Computed values

Crystal	Space group	Case	Theory	Substitution energy E_sub [eV]
trigonal V5W4	P-3m1, no. 164	substitutional Mo impurity at the W site (next to 8 V), on 1 of 16 sublattice sites	PET-OMAD-S (machine-learned potential)	-0.1